{"compound": "FeNb2TeS5", "space_group": "Cm", "method": "LDA", "density of states within about 0.2 eV of the Fermi energy [states/eV per atom]": 0.515, "largest atomic spin magnetic moment [Bohr magnetons]": 2.184}